- gaseous NBr3, name: nitrogen tribromide: ωB97M-V//ωB97X-D3(BJ) Br 4p AO contribution to the excess-electron MO (optimized anion) 88 %, N 2p AO contribution to the excess-electron MO (optimized anion) 8 %